First-principles data

MoPt3Ni3 [No. 176], neutral Mo monovacancy, simulation box of 28 atoms by DFT (PBEsol) -> D(E) averaged from about 0.4 eV below to about 0.4 eV above E_F 1.297 states/eV per atom